## Li2MgHfO4 in Imm2
r2SCAN results
ΔHf: -2.99 eV per atom

## CaTa2O6 (calcium metatantalate) in P-3
r2SCAN results
high-frequency dielectric constant ε∞ (r2SCAN): 3.94

## TiPd5 in Cmmm
r2SCAN, for the best-conducting or the mean polarisation results
remark: above a zero of ε1 at 0.88 eV that is too damped to count
lowest plasmon excitation energy (polarization-averaged or polarized along the best-conducting direction): 8.55 eV

## Tm4Pt17Al3 in Pmmm
r2SCAN results
density ρ: 17.62 g/cm^3
energy relative to competing phases: -7 meV per atom
N(EF): 0.43 per eV per atom